Computed values

Task: estimate the hybrid DFT (HSE06) result for C$_6$H$_{11}$N$_3$O$_3$ (P2$_1$).
Answer: calculated min. direct gap 6.46 eV and calculated SOC-corrected band gap 6.21 eV

Task: estimate the DFT (r2SCAN) result for Sc$_2$RhGe$_3$ (scandium rhodium germanide) (Cm).
Answer: mean Bader atomic volume of scandium 11.6 Å³, mean Bader atomic volume of rhodium 21.5 Å³ and mean Bader atomic volume of germanium 20.2 Å³

Q: What does DFT (r2SCAN) give for ordered ScMg$_{1.5}$Zn$_{1.5}$ (R3m)?
A: The wavelength of the reflectance dip is 500 nm and the dip reflectance is 49 %.

Task: estimate the r2SCAN+rVV10 result for Ac$_3$SbS$_6$ (Cmc2$_1$).
Answer: mean Bader atomic volume of actinium 24.9 Å³, mean Bader atomic volume of antimony 25.3 Å³ and mean Bader atomic volume of sulfur 32.5 Å³

Q: What does DFT (r2SCAN) give for the Mg-Nb-Co-Ir compound MgNbCoIr (F-43m)?
A: The real part of the dielectric function at 633 nm is 16 and the Im(ε) at 633 nm is 23.

Q: What does DFT (r2SCAN) give for CaPuTiO6 (P-31c)?
A: The net spin moment is 0.22 μB per atom.

Q: What does hybrid DFT (HSE06) give for BaPr$_2$ZnO$_5$ (barium praseodymium zinc oxide) (I4/mcm) (remark: 4f levels left out)?
A: The calculated band gap is 4.48 eV.

Q: What does hybrid DFT (HSE06) give for Gd(NO$_3$)$_3$·6H$_2$O (P-1)?
A: The calculated band gap is 5.40 eV.

Q: What does DFT (r2SCAN) give for the Ni-Au-Zn compound NiAu$_8$Zn$_2$ (C2/m)?
A: The n(Ni 3d) per atom summed over filled states is 9.0, the Ni 3d-band center vs. E$_F$ (occupied states) is -1.00 eV, the n(Au 5d) per atom summed over filled states is 9.8, the Au 5d-band center vs. E$_F$ (occupied states) is -4.66 eV, the n(Zn 3d) per atom summed over filled states is 10 and the Zn 3d-band center vs. E$_F$ (occupied states) is -7.80 eV.

Q: What does DFT (r2SCAN) give for CdPd3O4 (Pm-3n)?
A: The imaginary dielectric function ε$_2$ (interband only) at 3 eV is 8.9 and the imaginary dielectric function ε$_2$ (interband only) at 5 eV is 5.2.

Q: What does DFT (r2SCAN) give for the Ag-Au-In compound Ag$_{14}$AuIn (Amm2)?
A: The electric field gradient (EFG) V$_{zz}$ at indium nuclei is 2.71 ×10²¹ V/m², the quadrupole asymmetry parameter for indium is 0.10, the magnitude of C$_Q$(In) is 50.6 MHz and the position of the highest-frequency peak in the indium NQR spectrum is 8.43 MHz.

Task: estimate the DFT (r2SCAN) result for NdCu₂Ge₂ (I4/mmm).
Answer: mean net atomic charge of Nd from Bader analysis 1.54 e, mean net atomic charge of Cu from Bader analysis -0.16 e and mean net atomic charge of Ge from Bader analysis -0.61 e

Task: estimate the DFT (r2SCAN) result for Sc4Co3Pt (R-3m).
Answer: enthalpy of formation -0.59 eV atom⁻¹

Q: What does r2SCAN+rVV10 give for Cs2Mg2InCl7 (I4/mmm)?
A: The electron band mass is 0.82 mₑ.

Task: estimate the DFT (r2SCAN) result for Ac2Be2SiO7 (P-421m).
Answer: mean Bader atomic volume of beryllium 1.5 Å³, mean Bader atomic volume of actinium 20.7 Å³, mean Bader atomic volume of silicon 2.9 Å³ and mean Bader atomic volume of oxygen 14.9 Å³

Q: What does DFT (r2SCAN) give for CaSbF$_5$ (P2$_1$/c)?
A: The electron DOS effective mass is 0.95 mₑ, the effective density of states at the conduction band edge at 300 K is 2.3e+19 cm^-3, the energy distance from the lowest conduction band to the next is 0.31 eV, the m$_h$ is 3.2 mₑ, the hole DOS effective mass is 5.2 mₑ and the valence band effective density of states N$_v$ at 300 K is 3e+20 cm^-3.